Calculated properties

| crystal | symmetry | functional | softest optical mode frequency at q = 0 (negative if unstable) [cm-1] |
|---|---|---|---|
| LaHfAu₂Ga₂ | #187 | MACE-MPA-0 (machine-learned potential) | 62.56 |